{"formula": "HfGa2MgN4", "sg": "I-42m", "xc": "r2SCAN", "magnetization M [μB/atom]": 0.00}
{"formula": "InSiS3", "sg": "R-3", "xc": "HSE06", "magnetization M [μB/atom]": 0.00}
{"formula": "Cu5O2(AsO4)2", "sg": "P-1", "xc": "r²SCAN+U", "magnetization M [μB/atom]": 0.00}
{"formula": "CuBSeS", "sg": "Cc", "xc": "r2SCAN", "magnetization M [μB/atom]": 0.00}
{"formula": "MgAl2SiN4", "sg": "Pmn21", "xc": "r²SCAN+rVV10", "magnetization M [μB/atom]": 0.00}
{"formula": "arupite (Ni3(PO4)2·8H2O)", "xc": "r²SCAN+U+rVV10", "magnetization M [μB/atom]": 0.00}
{"formula": "magnesium metaborate", "sg": "I-4", "xc": "r2SCAN", "magnetization M [μB/atom]": 0.00}
{"formula": "johannsenite (MnCaSi2O6)", "xc": "r²SCAN+U", "magnetization M [μB/atom]": 0.00}
{"formula": "PdLaSr", "sg": "Cmcm", "xc": "r²SCAN+rVV10", "magnetization M [μB/atom]": 0.00}
{"formula": "ilmenite NaSbO3", "sg": "R-3", "xc": "r²SCAN+rVV10", "magnetization M [μB/atom]": 0.00}
{"formula": "La2BaH7", "sg": "I4/mmm", "xc": "r2SCAN", "magnetization M [μB/atom]": 0.00}
{"formula": "antipovite (Cu5O10P2)", "xc": "r²SCAN+U+rVV10", "magnetization M [μB/atom]": 0.00}
{"formula": "LaTi6O12", "sg": "C2/m", "xc": "r2SCAN", "remark": "the magnetic order is undecided", "magnetization M [μB/atom]": 0.16}
{"formula": "VBa2O4", "sg": "P21/c", "xc": "r²SCAN+U", "remark": "the magnetic order is undecided", "magnetization M [μB/atom]": 0.00}
{"formula": "CoMgO2", "sg": "P21/m", "xc": "r²SCAN+U", "magnetization M [μB/atom]": 0.00}
{"formula": "AlIn4Ti5", "sg": "P4/mmm", "xc": "PBEsol", "magnetization M [μB/atom]": 0.00}
{"formula": "HfZr2Rh3", "sg": "P-3m1", "xc": "r2SCAN", "magnetization M [μB/atom]": 0.00}
{"formula": "beta-Ti3Au", "sg": "Pm-3n", "xc": "PBEsol", "magnetization M [μB/atom]": 0.00}
{"formula": "CdI2-type germanium disulfide", "xc": "r²SCAN+rVV10", "magnetization M [μB/atom]": 0.00}
{"formula": "MgSb2O6", "sg": "P42/mnm", "xc": "r2SCAN", "magnetization M [μB/atom]": 0.00}
{"formula": "CuY3", "sg": "Pnma", "xc": "r2SCAN", "magnetization M [μB/atom]": 0.16}
{"formula": "Ni12Fe3Li", "sg": "Im-3m", "xc": "r2SCAN", "magnetization M [μB/atom]": 1.07}
{"formula": "Sn2V", "sg": "Fddd", "xc": "r2SCAN", "magnetization M [μB/atom]": 0.00}
{"formula": "BaSi6N8", "sg": "Imm2", "xc": "r²SCAN+rVV10", "magnetization M [μB/atom]": 0.00}